Crystal; Case; Functional; Remark; ΔETS relative to the clean surface (gas-phase reference for both) [eV]
reaction Ru(EtCp)(dmpd)* → Ru(cyclo[C(CHCH3)CHCHCHCH])(dmpd)* + H* on Ru(0001) precovered with 7.5 NH per nm²; 1.59 nm² cell, dmpd: 2,4-dimethylpentadienyl; optB88-vdW//rev-vdW-DF2; "the same calculation in rev-vdW-DF2 missed its lab check on clean surfaces' barriers; it binds differently on the clean surface"; 0.97
decomposition of surface-bound MoF6 to surface-bound MoF5 and F on Mo(110) with 10.7 coadsorbed Si atoms per nm²; surface cell area 1.12 nm²; rev-vdW-DF2; "this method missed its lab check on clean surfaces' barriers; the surface itself rearranges; only an estimate, as no saddle converged; the clean surface's value is doubtful; further bonds break past the saddle"; 0.16